| crystal | symmetry | functional | remark | mixing energy relative to TaS2 and NbS2 in the R-3m structure [meV atom⁻¹] |
|---|---|---|---|---|
| TaNbS4 | P2/m | MACE-MPA-0 (machine-learned potential) | doubtful: it includes the strain energy of another functional's geometry | -6.475 |
| Ta3NbS8 | R-3m | DFT-LDA | doubtful: it includes the strain energy of another functional's geometry | -1.483 |